When interstitial B at the coincidence interface of B20 CoSi(001) with Ti-terminated TiN(111) (one solute atom per 1.15 nm², matched at 6:15 surface cells, rotated by 0°, TiN strained by 1.5% and -2.4%) is calculated with PBEsol (remark: not checked against measurements; an idealized interface, with no sites tried inside the TiN; the interface was relaxed in a higher electronic state), the segregation energy at the most stable site, relative to an interstitial site in bulk CoSi (negative = favourable) is -2.84 eV.